First-principles data

1. Cl/NH-terminated β-Si3N4(0001) (6.0 Cl/nm², 6.0 NH/nm²), etch step (*N)2SiCl2 + HF(g) → (*N)SiCl2F + *NH (HF breaking the Si-N back bond; once the site has reacted with 1 HCl; the site also has a dative bond to *NH2), in-plane cell area of 1.50 nm²: r2SCAN+rVV10 (remark: includes the relief of any strain from the step before; other bonds change too; charges from the smooth valence density) total Bader charge of the atoms that came from the gas (with the products adsorbed) -0.38 e
2. clean bixbyite In2O3(111) surface, etch step *InF2 + HF(g) → *InF2-F + H (on 1 O), where F is shared with In and In (HF splitting its H-F bond; once the site has reacted with 2 HF), in-plane cell area of 1.78 nm²: r2SCAN+rVV10 (remark: charges from the smooth valence density) total Bader charge of the atoms that came from the gas (with the products adsorbed) -0.13 e